Simulation summary

PBEsol predicts that a Cd_Zn center (site 6 of 6) in ZnO [P3m1, #156] (on 1 of 18 sublattice sites) has an energy of substitution of 1.10 eV.
PBEsol gives the (110) surface of Co3CuAl4 [P2/m] (4.6 Å film) a magnetic moment per atom of 0.12 μ_B/atom.
LDA gives Sc2PtPd [Fm-3m] a density of states N(E) averaged over approximately EF ± 0.4 eV of 0.700 states/eV per atom.
PBEsol predicts that Ir6CoGa5 [Immm, #71] has a lattice constant a of 4.232 Å, a lattice constant b of 6.008 Å and a c of 12.75 Å.
r2SCAN gives a N_C center (next to 3 Si) in SnSi6C7 [R3, #146] (4.76% N-doped) a lattice constant a of 8.302 Å, a c of 7.705 Å, an average distance from the dopant site to its 3 nearest neighbors of 1.873 Å and a change in average atomic volume of -0.565 %.
rVV10 predicts that a Sb_Te center (site 5 of 5) in Hf3STe5 [P3m1, #156] (on 1 of 20 sublattice sites) has a density of states N(E) averaged over approximately EF ± 0.4 eV of 0.264 states/eV per atom.
r2SCAN+SOC predicts that a Sc_S^{0} center in ScZrS [P4/nmm, #129] (24-site supercell) has a density of states N(E) averaged over approximately EF ± 0.4 eV of 0.757 states/eV per atom.
r2SCAN predicts that the (101) surface of HfPd4Zn5 [P4/mmm] (9.1 Å film) has a γ_surf of 1.69 J/m2.